DFT results

GGA-PBEsol gives a (100)-oriented orthorhombic Ti₅Cr surface (space group Cmmm, No. 65) (film 6.7 angstroms in thickness) an E_surf of 2.12 J/m^2.
SCAN predicts that a (111)-oriented antifluorite Mg₂C surface (film 15.7 angstroms in thickness) (remark: doubtful: it includes the strain energy of another functional's geometry) has an E_surf of 1.00 J/m^2.
MACE-MPA-0 (machine-learned potential) predicts that a (100)-oriented orthorhombic Cd₂Hg₃Te₅ surface (space group Imm2, No. 44) (film 9.2 angstroms in thickness) has an E_surf of 0.12 J/m^2.
r²SCAN predicts that the (001) surface of La2Au (space group Pnma) (9.4 Å film) has an E_surf of 0.82 J/m^2.
r²SCAN gives the (100) surface of Ti2Co2In (space group P4/mbm) (10.5 Å film) an E_surf of 1.95 J/m^2.
rVV10 gives a (110)-oriented monoclinic PtNiSb₄ surface (space group P2/m, No. 10) (film 12.6 angstroms in thickness) (remark: doubtful: it includes the strain energy of another functional's geometry) an E_surf of 0.79 J/m^2.
optB86b-vdW predicts that a (110)-oriented monoclinic Ca₂Ta₂O₇ surface (space group C2/m, No. 12) (film 16.3 angstroms in thickness) (remark: doubtful: it includes the strain energy of another functional's geometry) has an E_surf of 0.93 J/m^2.
WC predicts that a (100)-oriented K2NiF4-type Ba₂ZrO₄ surface (film 10.4 angstroms in thickness) (remark: doubtful: it includes the strain energy of another functional's geometry) has an E_surf of 1.01 J/m^2.
r²SCAN predicts that the (001) surface of LiLuS2 (space group I41/amd) (8.1 Å film) has an E_surf of 0.61 J/m^2.
optPBE-vdW gives the (101) surface of Ti2V2Mn (space group I4/mmm) (11.8 Å film) (remark: doubtful: it includes the strain energy of another functional's geometry) an E_surf of 2.44 J/m^2.
SevenNet-l3i5 (machine-learned potential) predicts that the (100) surface of Ba4LaO5 (space group I4) (17.1 Å film) has an E_surf of 0.19 J/m^2.
HSEsol gives a (100)-oriented triclinic Pd₅Au₄Ag₂ surface (space group P-1, No. 2) (film 4.8 angstroms in thickness) (remark: doubtful: it includes the strain energy of another functional's geometry) an E_surf of 1.68 J/m^2.